Calculated properties

| crystal | space group | system | method | remark | result |
|---|---|---|---|---|---|
| (001)-oriented tetragonal SrTiO3 with a clean SrO-terminated surface | - | etch step CH2F2(g) → CH2F (on 1 O and 1 Sr) + F (on 2 Sr) (CH2F2 breaking its C-F bond), A = 1.21 nm² per surface cell | r2SCAN+rVV10 | - | r(F-C) at the TS, bond broken 1.66 angstrom; lower limit of the imaginary vibrational frequency at the transition state 457 1/cm |
| CH3CH2CH2CH3 adsorbate on the Si termination of HfSi(210) (axis convention b < c < a) | - | - | rev-vdW-DF2 | - | change in zero-point energy upon adsorption 0.01 eV; net Bader charge of the adsorbate -0.07 e; work function change upon adsorption at one adsorbate per 1.07 nm² -0.44 eV; upper end of the adsorbate's harmonic vibrational spectrum 3015 1/cm |
| fluorine-terminated silicon (110) with one Si-F bond per top-layer atom | - | etch step (*Si)SiF3 + HF(g) → *SiH + SiF4(g) (HF breaking the last Si-Si back bond; once the site has reacted with 2 F2), 1.25 nm² slab model | HSE06-D3(BJ)//r2SCAN+rVV10 with a ωB97M-V cluster correction | r2SCAN+rVV10 missed its lab check on barriers; a higher saddle may lie on the way; a lower path may exist | activation energy from the adsorbed state 1.92 eV; saddle-point energy relative to the separated-reactant asymptote 1.74 eV; overall barrier height (greatest energy of any state above any preceding one, desorption steps included) 1.92 eV |
| Al(CH3)2Cl + Si2H6 → AlH(CH3)Cl + CH3SiH2SiH3 (gas-phase ligand exchange) | - | - | ωB97M-V//ωB97X-D3(BJ) | - | ratio of the Eckart tunneling-corrected to the uncorrected rate constant for the highest TS at 100 °C 1.1; ratio of the Eckart tunneling-corrected to the uncorrected rate constant for the highest TS at 200 °C 1.1; ratio of the Eckart tunneling-corrected to the uncorrected rate constant for the highest TS at 300 °C 1; ratio of the Eckart tunneling-corrected to the uncorrected rate constant for the highest TS at 400 °C 1 |
| bond scission of adsorbed CHCHCHCHCH that gives CHCHCHCHC* and H* on tungsten (110) | - | - | rev-vdW-DF2 | not checked against measurements | ΔEr (each adsorbed species calculated separately) -0.57 eV |
| a-SiO2 (normal density, bond-switching model) | - | one CH4 molecule, one amorphous cell, at its Si8O8 ring bottleneck, nearest atom 2.13 Å from the center in the gas-free matrix, minimum penetrant–matrix distance H–O 2.18 Å | r2SCAN on r2SCAN+rVV10 geometries | not checked against measurements; the glass is a bond-switching model | ETS − E_gas for permeation (TS: highest point of the easiest path through the glass, gas: free-gas reference state) 1.64 eV; migration energy Em (deepest site to the peak of the lowest-barrier path across the glass) 1.69 eV |
| amorphous InGaZnO_x (In/Ga/Zn molar ratio 1/1/2) | - | metal atom (of those within 4 Å) whose 1s level changes most at an O vacancy (charge +2) | HSE06 ΔSCF on r2SCAN geometries | not checked against measurements; a learned potential made the glass; without the cell's charged background, about 0.2 eV higher per unit of positive charge; most sites include a lasting rearrangement of the glass | average In 3d chemical shift at 6 indium sites from the mean indium binding energy in the defect-free film 0.18 eV; min. ΔBE(In 3d) (6 In sites, vs. mean In BE of the defect-free film) -0.45 eV; Eb(In 3d, highest of 6 In sites) − Eb(In 3d, defect-free film mean) 0.48 eV |
| Ru2Al3 | I4/mmm | F trapped at a vacancy of Ru, F next to 5 Al, including the vacancy's formation, F taken from F2 gas, removed Ru referred to the pure element | r2SCAN meta-GGA | not checked against measurements | solution energy E_sol excluding zero-point energy -0.78 eV; solution energy E_sol including zero-point energy -0.77 eV |